Formula & Symmetry & System & lab value & Method & Remark & Result \\
\hline
tetragonal TiCoNiAl intermetallic & P4mm, no. 99 & - & - & DFT (PBE) & - & net spin moment 0.21 Bohr magnetons per atom \\
hexagonal perovskite MgCsCl$_{3}$ & - & -4.5% biaxial strain parallel to (0001) & - & DFT-LDA & - & strain energy 27.64 meV/atom; average in-plane stress (tensile positive) -4.513 GPa \\
rhombohedral cadmium zinc selenide CdZnSe$_{2}$ & R3m, no. 160 & +3% biaxial strain parallel to (0001) & - & DFT (PBEsol) & without LO-TO splitting & ω$_{max}$(Γ) 208 1/cm \\
monoclinic magnesium tin oxide MgSn$_{5}$O$_{6}$ & Cm, no. 8 & - & - & vdW-DF & doubtful: it includes the strain energy of another functional's geometry & formation energy from the elements -1.47 eV/atom \\
cubic hafnium nickel germanide HfNiGe & F$\bar{4}$3m, no. 216 & -2% biaxial strain parallel to (001) & - & MACE-MPA-0+D3(BJ) (machine-learned potential) & - & lowest zone-center optical phonon frequency (negative if imaginary) 181.5 1/cm \\
TiHf2S3Se3 & P3m1 & - & - & DFT (PBEsol) & doubtful: the gap is so narrow that the bands may be crossed or inverted & calculated smallest direct gap 0.222 eV \\
trigonal VGe$_{2}$Sb & P3m1, no. 156 & - & - & r2SCAN+rVV10 & doubtful: it includes the strain energy of another functional's geometry & formation energy from the elements 0.32 eV/atom \\
monoclinic La$_{2}$PtAuAl$_{6}$ intermetallic & Cm, no. 8 & under 1 GPa & - & DFT (PBE) & doubtful & DOS within ~0.2 eV of E$_{F}$ 0.374 states/eV per atom \\
monoclinic TiZrSiGe & Pm, no. 6 & +1.6% [010] uniaxial strain, lateral dimensions fixed & - & DFT (PBE) & - & DOS within ~0.4 eV of E$_{F}$ 0.413 states/eV per atom \\
β-Lu$_{2}$Si$_{2}$O$_{7}$ & - & - & - & DFT (PBE) & - & harmonic average of the effective mass of holes over crystal directions 2.801 m₀ \\
L12 FeNi3 & Pm-3m & - & - & DFT (PBE) & - & lowest zone-center optical phonon frequency (negative if imaginary) 196.9 1/cm \\
trigonal SiC & P3m1, no. 156 & - & SiC (6H, P63mc): band gap = 3.0 eV (indirect) & HSE06 hybrid DFT & - & calculated energy band gap 2.70 eV \\
spinel CdSc$_{2}$S$_{4}$ & - & - & optical gap = 2.3 eV (spinel, optical absorption) & HSE06 hybrid DFT & - & calculated energy band gap 2.00 eV \\
tetragonal Pt$_{2}$CuAl$_{6}$ intermetallic & I4/mmm, no. 139 & +0.75% biaxial strain parallel to (001) & - & r2SCAN+SOC & - & volume 16.8 A^3/atom \\
Rb2TeCl3I3 & R3m & - & - & revPBE & - & harmonic average of the effective mass of holes over crystal directions 1.642 m₀ \\
Cd3SSeTe & Cm & Cm order with 57% unlike pairs & - & r2SCAN+rVV10 & doubtful: it includes the strain energy of another functional's geometry & relative energy taking the Cm atomic ordering with 71% unlike-species pairs as zero 1.654 meV/atom \\
trigonal gallium aluminum nitride Ga$_{2}$AlN$_{3}$ & P3m1, no. 156 & -1.2% biaxial strain parallel to (10$\bar{1}$0) & - & DFT (PBE) & - & volume 11.2 A^3/atom \\
cubic V$_{3}$Cr intermetallic & Fm$\bar{3}$m, no. 225 & - & - & DFT (PBEsol) & - & calculated density 6.859 g/cm³; ⟨d$_{NN}$⟩ 2.525 angstrom; cell length a 5.832 angstrom; avg. NN distance at the Cr site (8 neighbors) 2.525 angstrom \\
orthorhombic GeSiO$_{4}$ & Cmmm, no. 65 & - & - & PBE+D3 & - & harmonic average of the effective mass of holes over crystal directions 1.363 m₀ \\
InGa3Sb4 & P3m1 & +3% biaxial strain in the (0001) plane & - & DFT (PBE) & - & volume 33.4 A^3/atom \\
orthorhombic sodium lanthanum ruthenium oxide NaLaRu$_{2}$O$_{6}$ & Amm2, no. 38 & +1% biaxial strain parallel to (001) & - & DFT (PBE) & - & DOS within ~0.2 eV of E$_{F}$ 0.541 states/eV per atom; spin polarization ratio near the Fermi energy -2.56 %; highest spin moment of any atom 0.458 Bohr magnetons; strain energy 2.187 meV/atom; average in-plane stress (tensile positive) 3.088 GPa \\
orthorhombic tantalum niobium nitride TaNbN$_{2}$ & Pmm2, no. 25 & - & - & DFT (PBE) & - & DOS within ~0.2 eV of E$_{F}$ 0.063 states/eV per atom \\
orthorhombic barium strontium zirconium oxide BaSrZr$_{2}$O$_{6}$ & Pmm2, no. 25 & +3% uniaxial deformation along [001] & - & DFT (PBEsol) & - & strain energy 6.680 meV/atom; uniaxial stress σ (positive in tension) 4.269 GPa \\
LaY & P-6m2 & - & - & MACE-MPA-0 (machine-learned potential) & - & volume 35.2 A^3/atom \\